Simulation summary

amorphous Hf2Si2O5N2, reaction Hf-N + H2O → Hf-OH + H-N of one molecule with one Hf-N bond, at one 2.01 Å bond picked for a low transition state, with the attacked Hf bonded to 3 O and 2 N, and the leaving N to 4 Hf at angles of 96°, 103° and 151° to the bond, before the molecule comes
functional: r2SCAN+rVV10
remark: a learned potential made the glass
net charge on the attacked Hf by Bader partitioning: 2.42 e
QTAIM charge of the leaving N atom: -1.72 e

a-HfO2, reaction Hf-O + H2 → Hf-H + H-O of one molecule with one Hf-O bond, at one 1.92 Å bond picked for a low transition state, with the attacked Hf bonded to 7 O, and the leaving O to 2 Hf at an angle of 113° to the bond, at the transition state
functional: r2SCAN+rVV10
remark: a learned potential made the glass; other bonds change too; the attacked bond doesn't fully break; a higher saddle may lie on the way
net charge on the attacked Hf by Bader partitioning: 2.62 e
QTAIM charge of the leaving O atom: -1.25 e
Bader charge on the attacking H atom of the molecule: -0.45 e
QTAIM charge of the transferred H atom: 0.44 e

a-HfSiO4, reaction Hf-O + NH3 → Hf-NH2 + H-O of one molecule with one Hf-O bond, at one 2.16 Å bond picked as typical, with the attacked Hf bonded to 7 O, and the leaving O to 3 Hf at angles of 90° and 147° to the bond, in the product
functional: r2SCAN+rVV10
remark: a learned potential made the glass; other bonds change too; the attacked bond doesn't fully break
net charge on the attacked Hf by Bader partitioning: 2.66 e
QTAIM charge of the leaving O atom: -1.32 e
partial charge (Bader) on the molecule's N: -1.43 e
QTAIM charge of the transferred H atom: 0.63 e